Ti6SnSb2 (space group P-62m) by r2SCAN => mean density of states in a window of roughly ±0.2 eV centred on E_F 0.597 states/eV per atom
(0 1 0)-oriented monoclinic AlCu surface (space group P2_1/m), 11.9 Å film by HSE06 => mean density of states in a window of roughly ±0.2 eV centred on E_F 0.276 states/eV per atom
Pt5Ni4 (space group C2/m) by HISS => mean density of states in a window of roughly ±0.2 eV centred on E_F 0.302 states/eV per atom, spin polarisation of the electronic states near the Fermi level -30.15 %, largest local magnetic moment (spin contribution) 1.476 μ_B
(1 0 0)-oriented monoclinic BCaIr surface (space group C2/m), 3.5 Å film by PBEsol (remark: doubtful) => mean density of states in a window of roughly ±0.2 eV centred on E_F 0.479 states/eV per atom
(1 0 0)-oriented tetragonal CaGe2NiSi surface (space group I4mm), 8.4 Å film by LDA => mean density of states in a window of roughly ±0.2 eV centred on E_F 0.457 states/eV per atom
(1 1 0)-oriented tetragonal HfN5NbZr3 surface (space group I4mm), 9.0 Å film by HSE06 (remark: doubtful: the cells may differ in a second way, such as a distortion that only some of them made, so their differences needn't come from the stated change) => mean density of states in a window of roughly ±0.2 eV centred on E_F 0.189 states/eV per atom
AuTaW, (100) slab, about 8 Å thick by HISS => mean density of states in a window of roughly ±0.2 eV centred on E_F 0.495 states/eV per atom
(1 0 0)-oriented tetragonal ScTeY surface (space group P4/nmm), 6.3 Å film by PBEsol => mean density of states in a window of roughly ±0.2 eV centred on E_F 1.196 states/eV per atom